According to DD-PBE0 on HSE06 geometries, P on Si's site next to a vacancy of O in alpha-quartz SiO2 (space group P3221) (charge 0, spin 1/2, about C1 symmetry, nucleus: O with 1 P at 1.60 Å and 1 Si at 1.63 Å, 3.13 Å from the atom with the most spin) has an a_iso(¹⁷O) of 10.7 MHz, an anisotropic ¹⁷O hyperfine coupling constant b (A∥ = a + 2b) of -3.22 MHz, a ¹⁷O quadrupole coupling constant of -7.52 MHz and a local spin population from Voronoi analysis of 0.012 electrons.